First-principles data

Al2O3-covered, arsenic-terminated GaAs(001), mean line of the regular As atoms inside the GaAs in a stack; HSE06 ΔSCF (remark: one small model of the interface); As 3d core-level shift vs. AsH3 gas (solid BE from the GaAs VBM, gas BE from the vacuum level) -8.40 eV
epitaxial AlAs on GaAs(001) with no misfit strain relaxation, mean line of the regular As atoms inside the AlAs in a stack; HSE06 ΔSCF (remark: one small model of the interface; includes this model's interface dipole); As 3d core-level shift vs. AsH3 gas (solid BE from the GaAs VBM, gas BE from the vacuum level) -8.48 eV